compound & space group & case & method & result \\
\hline
Se3Sn2Sr & P-3m1, no. 164 & lattice fixed to that of CaSn2Se3 & GGA-PBEsol & nearest-neighbor distance averaged over all atoms 2.968 Å; mean Sr-site bond distance (CN = 6) 3.021 Å \\
Lu2Ge2O7 (lutetium pyrogermanate) & C2/m, no. 12 & lattice fixed to that of Lu2Si2O7 & r2SCAN meta-GGA & nearest-neighbor distance averaged over all atoms 1.795 Å; mean Ge-site bond distance (CN = 4) 1.722 Å \\
L12 TiAl3 & Pm-3m & +1% biaxial strain in the (001) plane, other dimensions held & r2SCAN meta-GGA & nearest-neighbor distance averaged over all atoms 2.811 Å; min. Al–1NN distance 2.811 Å; distance from aluminum to the furthest atom in its first coordination sphere 2.825 Å \\
CdHgMg2Te4 & P3m1, no. 156 & biaxially strained by +2% in the (0001) plane, cell otherwise fixed & HSE06 hybrid DFT & nearest-neighbor distance averaged over all atoms 2.852 Å; min. Te–1NN distance 2.831 Å; distance from tellurium to the furthest atom in its first coordination sphere 2.877 Å \\
B20 ruthenium monosilicide & - & ε = +3% along [001], all other strain components zero & HSE06 hybrid DFT & nearest-neighbor distance averaged over all atoms 2.376 Å; min. Ru–1NN distance 2.376 Å; distance from ruthenium to the furthest atom in its first coordination sphere 2.907 Å \\
Ag2CsKTe2 & P-3m1, no. 164 & lattice fixed to that of CsKNa2Te2 & GGA-PBEsol & nearest-neighbor distance averaged over all atoms 3.197 Å; mean Ag-site bond distance (CN = 7) 3.182 Å \\
RbIF6 & R-3 & on the lattice of CsIF6 & r2SCAN meta-GGA & nearest-neighbor distance averaged over all atoms 2.127 Å; mean Rb-site bond distance (CN = 12) 3.171 Å \\
AuCu2La & P4/mmm, no. 123 & lattice fixed to that of LaPd2Au & r2SCAN meta-GGA & nearest-neighbor distance averaged over all atoms 2.997 Å; mean Cu-site bond distance (CN = 12) 3.024 Å \\